Computed values

At the DFT-r2SCAN level, (111) cleavage through a layer of substitutional Ge on Si sites in silicon in Fd-3m (7.8 Ge atoms/nm² (1 per primitive in-plane cell), charge-neutral supercell, cleaved between atomic layers 2.36 Å apart) (remark: on a k-mesh that may miss the band edges) shows a calculated bandgap at a rigid opening displacement of 2.2 Å of 0.26 eV.

According to LAK on r2SCAN geometries, an O atom (bonded to 3 In and 1 Ga; 3.81 Å from the defect) at an O vacancy holding one H (charge +1; as H on metal; the missing O was bonded to 1 In and 2 Ga; nearest metals Ga at 1.7 Å, In at 2.0 Å, Ga at 2.6 Å, Ga at 3.3 Å and In at 3.4 Å) in amorphous In-Ga-O with In:Ga = 1:2 (remark: such values missed their lab check; a learned potential made the glass) has an oxygen-17 quadrupolar coupling C_Q of 1.95 MHz.

According to RPBE//rev-vdW-DF2, the reaction Rh(CH2CHCH2)(CO)2* → Rh(CH2CHCH2)(CO)* + CO* on Si-terminated MnP-type RhSi(011) (axes b < a < c) precovered with 12.6 H per nm² (lateral cell area: 1.58 nm²) (remark: the surface itself rearranges; the layer rearranges into a higher form than its reference, and a lower one may exist; no saddle was found on the path) has a barrier along the proposed path, relative to the gas-phase reactant of 1.50 eV.

According to HSE06-D3(BJ)//r2SCAN+rVV10, the reaction O-H* + Ta(OEt)5 → O-Ta(OEt)4* + EtOH (first ligand exchange) on SiO<sub>2</sub>(101) (α-cristobalite, 4.9 single silanols/nm²) (lateral cell size 1.63 nm²) (remark: r2SCAN+rVV10 missed its lab check on barriers; the path ends above the lowest product, and the step's own rise may be far lower) has an overall activation energy (maximum energy increase from any state to any later state, including desorption) of 1.01 eV.